DFT results

HISS gives interstitial O near the interface of SiO2 on Si3N4 (1.5 Å into the amorphous Si3N4 from interface 2, bonded to 3 Si at charge +2, bonded to 2 Si at charge -2) (remark: one site in one model; a metastable level in HSE06; the defect moves or rebonds away from this site; its depth differs with its charge; the same calculation in HSE06 missed its lab check) an ε(0/-1) − E_VBM, a-Si3N4 of 3.22 eV and an ε(-1/-2) − E_VBM, a-Si3N4 of 1.95 eV.